| crystal | space group | case | method | remark | result | measured |
|---|---|---|---|---|---|---|
| ordered Hf₀.₅Ti₀.₅NbC₂ | C2/m | -1.5% isotropic strain within the (100) plane | PBEsol | - | density of states within about 0.2 eV of the Fermi energy 0.319 states/eV per atom; strain-induced change in total energy 9.594 meV atom⁻¹; average in-plane normal stress (+ tensile, − compressive) -9.256 GPa | - |
| ordered NiGe₀.₂₅Si₀.₇₅ | Pm | - | PBEsol | - | density of states within about 0.2 eV of the Fermi energy 0.300 states/eV per atom | - |
| AlB3N2P2 | P3m1 | +2.4% biaxial strain in the (0001) plane | r2SCAN+D3(BJ) | - | density of states within about 0.2 eV of the Fermi energy 0.173 states/eV per atom; average in-plane normal stress (+ tensile, − compressive) 10.12 GPa | - |
| Sr₂NbSnO₆ | P4/mmm | - | LAK | - | density of states within about 0.2 eV of the Fermi energy 0.347 states/eV per atom | - |
| ordered CrP₀.₅As₀.₅ | P6̄m2 | - | RPBE | - | density of states within about 0.2 eV of the Fermi energy 0.592 states/eV per atom; average band velocity magnitude at E_F 4.008 10⁵ m/s; DOS spin polarization near E_F 26.03 %; maximum atom-resolved spin moment 2.533 Bohr magnetons | - |
| Mn3Ir2Al3 | P-6m2 | - | PBE | - | density of states within about 0.2 eV of the Fermi energy 0.599 states/eV per atom; DOS spin polarization near E_F -30.26 %; maximum atom-resolved spin moment 3.306 Bohr magnetons | - |
| HgMg₂Se₃ | P3̄m1 | using the PbMg₂Se₃ cell parameters | PBE | doubtful | density of states within about 0.2 eV of the Fermi energy 0.092 states/eV per atom | - |
| zirconium(III) nitride | P6₃/mmc | - | PBEsol | doubtful | density of states within about 0.2 eV of the Fermi energy 0.301 states/eV per atom; average band velocity magnitude at E_F 5.851 10⁵ m/s | - |
| Zr2Nb3C2N3 | R3m | at 6 GPa | LDA | - | density of states within about 0.2 eV of the Fermi energy 0.335 states/eV per atom | - |
| Li2NbOsN6 | R-3 | on the lattice of Li2NbOsO6 | PBE | - | density of states within about 0.2 eV of the Fermi energy 0.849 states/eV per atom | - |
| Hf2CB | R-3m | - | LDA | - | density of states within about 0.2 eV of the Fermi energy 0.382 states/eV per atom; average band velocity magnitude at E_F 5.962 10⁵ m/s | - |
| Ni₃Fe | R3̄m | - | LAK | - | density of states within about 0.2 eV of the Fermi energy 0.784 states/eV per atom; average band velocity magnitude at E_F 4.015 10⁵ m/s; DOS spin polarization near E_F -68.71 %; maximum atom-resolved spin moment 2.876 Bohr magnetons | Ni3Fe (phase not stated): ordered moment 2.97 μB (for Fe, ordered alloy, order about 0.9 assumed, neutron diffraction) |